With r2SCAN+rVV10, we obtain for the reaction Sn-O + NH3 → Sn-NH2 + H-O of one molecule with one Sn-O bond in a-ZnSnO3 (at one 1.96 Å bond picked for a low transition state, with the attacked Sn bonded to 5 O, and the leaving O to 1 Sn and 2 Zn at angles of 110° and 112° to the bond, before the molecule comes) (remark: a learned potential made the glass) a partial charge of the attacked tin from Bader analysis of 2.46 e and a QTAIM charge of the leaving O atom of -1.24 e.